Computed values

Within r²SCAN+rVV10, Ba2Ca2As2O in #139 (absolute temperature 300 K) is found to have an a-axis lattice thermal conductivity of a single 100 nm grain of 3.0 W/(m·K), an intragranular κ_lat along the b axis (grain size 100 nm) of 3.0 W/(m·K) and a grain-interior phonon thermal conductivity parallel to c at 100 nm grain size of 1.1 W/(m·K).

Hf2FePtBi2 in #122 (absolute temperature 300 K) was studied in r2SCAN, where its a-axis lattice thermal conductivity of a single 100 nm grain equals 4.2 W/(m·K), its intragranular κ_lat along the b axis (grain size 100 nm) equals 4.2 W/(m·K) and its grain-interior phonon thermal conductivity parallel to c at 100 nm grain size equals 3.9 W/(m·K).

Zn2PtO4 in #95 (absolute temperature 600 K) was studied in r2SCAN, where its a-axis lattice thermal conductivity of a single 100 nm grain equals 4.2 W/(m·K), its intragranular κ_lat along the b axis (grain size 100 nm) equals 4.2 W/(m·K) and its grain-interior phonon thermal conductivity parallel to c at 100 nm grain size equals 4.8 W/(m·K).

Within r2SCAN, La3AgSiSe7 in P63 (at 300 K) is found to have an a-axis lattice thermal conductivity of a single 100 nm grain of 0.89 W/(m·K), an intragranular κ_lat along the b axis (grain size 100 nm) of 0.89 W/(m·K) and a grain-interior phonon thermal conductivity parallel to c at 100 nm grain size of 1.6 W/(m·K).

NiCoFeF6 in P42nm (at 300 K) was studied in r²SCAN+U, where its a-axis lattice thermal conductivity of a single 100 nm grain equals 6.0 W/(m·K), its intragranular κ_lat along the b axis (grain size 100 nm) equals 6.0 W/(m·K) and its grain-interior phonon thermal conductivity parallel to c at 100 nm grain size equals 8.2 W/(m·K).

Cu2CdSiSeS3 in #8 (absolute temperature 600 K) was studied in r2SCAN, where its a-axis lattice thermal conductivity of a single 100 nm grain equals 1.2 W/(m·K), its intragranular κ_lat along the b axis (grain size 100 nm) equals 1.2 W/(m·K) and its grain-interior phonon thermal conductivity parallel to c at 100 nm grain size equals 1.0 W/(m·K).

LaSnSbO6 in #149 (absolute temperature 600 K) was studied in r2SCAN, where its a-axis lattice thermal conductivity of a single 100 nm grain equals 3.7 W/(m·K), its intragranular κ_lat along the b axis (grain size 100 nm) equals 3.7 W/(m·K) and its grain-interior phonon thermal conductivity parallel to c at 100 nm grain size equals 2.6 W/(m·K).

Within r²SCAN+U, TiTa3O6 in #148 (absolute temperature 600 K) is found to have an a-axis lattice thermal conductivity of a single 100 nm grain of 2.8 W/(m·K), an intragranular κ_lat along the b axis (grain size 100 nm) of 2.8 W/(m·K) and a grain-interior phonon thermal conductivity parallel to c at 100 nm grain size of 3.6 W/(m·K).

Within r²SCAN+U, CrVF6 in #148 (absolute temperature 300 K) is found to have an a-axis lattice thermal conductivity of a single 100 nm grain of 8.2 W/(m·K), an intragranular κ_lat along the b axis (grain size 100 nm) of 8.2 W/(m·K) and a grain-interior phonon thermal conductivity parallel to c at 100 nm grain size of 12 W/(m·K).

Within r²SCAN+U, high-pressure (VO)2P2O7 (absolute temperature 300 K) is found to have an a-axis lattice thermal conductivity of a single 100 nm grain of 4.8 W/(m·K), an intragranular κ_lat along the b axis (grain size 100 nm) of 4.5 W/(m·K) and a grain-interior phonon thermal conductivity parallel to c at 100 nm grain size of 3.8 W/(m·K).

KScSeS in #160 (absolute temperature 300 K) was studied in r2SCAN, where its a-axis lattice thermal conductivity of a single 100 nm grain equals 4.2 W/(m·K), its intragranular κ_lat along the b axis (grain size 100 nm) equals 4.2 W/(m·K) and its grain-interior phonon thermal conductivity parallel to c at 100 nm grain size equals 2.0 W/(m·K).

Ba4In2Te2Se5 in P4/mbm (at 300 K) was studied in r²SCAN+rVV10, where its a-axis lattice thermal conductivity of a single 100 nm grain equals 0.81 W/(m·K), its intragranular κ_lat along the b axis (grain size 100 nm) equals 0.81 W/(m·K) and its grain-interior phonon thermal conductivity parallel to c at 100 nm grain size equals 0.75 W/(m·K).